DFT results

When the (312) surface of LuVRu4Sn2 (space group P4/mmm) is calculated with r²SCAN, the work function φ is 4.0 eV.
When a (210)-oriented NiPaSn surface (space group #216) is calculated with r²SCAN, the work function φ is 3.5 eV.
When B4Sb3Zn (space group #1) is calculated with r2SCAN+rVV10, the average volume per atom is 18 Å³/atom.
When ZrSe2S (space group P21/m) is calculated with G0W0 with spin-orbit coupling, the calculated band gap is 1.5 eV.
When orthorhombic AlFeO3 is calculated with r2SCAN+U, the formation energy from the elements is -2.5 eV/atom.
We ran r²SCAN on Ga2S5SrZn (space group #19) and found that its average volume per atom is 23 Å³/atom.
We ran r²SCAN on Be2Cu2GeO5 (space group #11) and found that its net magnetic moment μ is 0.0 μB/atom.
We ran r²SCAN on V6InSn (space group Amm2) (no spin) and found that its average volume per atom is 15 Å³/atom.
When AsKSr (space group #129) is calculated with r²SCAN, the formation energy from the elements is -1.0 eV/atom.
We ran r²SCAN on CoFe (space group #166) and found that its r2SCAN saturation magnetization μ_0M_s is 2.39 T, its self-consistent r2SCAN anisotropy field is -1.9 T, its (BH)max upper limit (r2SCAN, self-consistent) is 0 kJ/m³ and its κ (magnetic hardness, r2SCAN, self-consistent) is 0.00.
We ran spin-polarised G₀W₀@HSE06 (with PBEsol+U's spin-orbit coupling added) on NbV2O6 (space group P1) and found that its exchange splitting of the conduction band minimum from G0W0 on top of HSE06 including spin-orbit coupling is 0.00 eV, its Eg (HSE06+G0W0+SOC) is 2.60 eV and its onset of unoccupied d states measured from EC (G0W0+SOC, HSE06 starting point) is 0.00 eV.
When GaMnN2 (space group #122) is calculated with r²SCAN (remark: the magnetic order is undecided), the maximum local magnetic moment is 3.09 μ_B, the Js is 0.00 T and the spin polarization ratio at the Fermi energy (absolute value) is 0.00 %.
We ran r²SCAN on In5Si2 (space group #63) and found that its average volume per atom is 25 Å³/atom.
We ran r2SCAN+rVV10 on T2-Al2C2Mg (space group #164) and found that its net magnetic moment μ is 0.0 μB/atom.
When Ge2La3Nb2 (space group #129) is calculated with r²SCAN, the average volume per atom is 26 Å³/atom.
We ran r2SCAN+rVV10 on the (01-15) surface of CuCr2S3Br (space group R-3m) (remark: may be polar) and found that its E_surf is 0.9 J/m^2.